We ran detailed balance with unit sticking on optB88-vdW//rev-vdW-DF2 on Al(Me-amd)(CH3)2 adsorbed on Ru(0001) (Me-amd: N,N'-dimethylacetamidinate) (remark: the same calculation in rev-vdW-DF2 missed its lab check on binding energies; a bond is so stretched that an adsorbate may be little more than its pieces; some starts fell apart, so it may be short-lived) and found that its log₁₀ of the desorption rate coefficient in s⁻¹ at 300 °C is -0.1.
When Ru(CO)4 adsorbed on Ru/Si-terminated CsCl-type RuSi(110) precovered with 6.2 CH3 per nm² (simulation cell of 0.97 nm² in the surface plane) is calculated with optB88-vdW//rev-vdW-DF2 (remark: the same calculation in rev-vdW-DF2 missed its lab check on clean surfaces; the surface itself rearranges; an adsorbed state may be short-lived; it may split as it lands), the adsorption energy difference from the bare surface (positive if weaker) is 0.67 eV.